Calculated properties

With HSE06 ΔSCF on r2SCAN+rVV10 geometries, we obtain for a surface Si atom (bonded to 3 Si, and to Si of the adsorbate; 0.3 Å below the adsorbate-free surface's top heavy atom) beside reacted SiH3(NiPr2) (split into C6H16NSi (on Si) and H (on Si)) on bare Si(100) p(2×2) surface with tilted dimers (adsorbate coverage of 0.85 per nm²) (remark: its lab check passed, but had no case like this; other products may be lower) an EB(Si 2p3/2) (adsorbate-free surface E_vac = 0, calibrated to one experimental line) of 104.54 eV and a XPS chemical shift of Si 2p3/2 from the substrate component of 0.25 eV.
Calculations on a Si atom (in Cl4H2NSi2; bonded to 3 Cl and Si) of the adsorbed product of the step O-Si(SiCl3)Cl2* + NH3 → O-Si(SiCl3)Cl(NH2)* + HCl (earlier: Si2Cl6 binds at O-H and loses Cl as HCl; SiCl3 = trichlorosilyl) on low-cristobalite SiO2 (101) facet terminated by single silanols at 4.9/nm² (adsorbate coverage of 0.61 per nm²) with PBEsol ΔSCF on r2SCAN+rVV10 geometries (remark: its lab check passed, but had no case like this; the product may have lower forms) yield an EB(Si 2p3/2) (adsorbate-free surface E_vac = 0, calibrated to one experimental line) of 108.62 eV and a XPS chemical shift of Si 2p3/2 from the substrate component of 0.22 eV.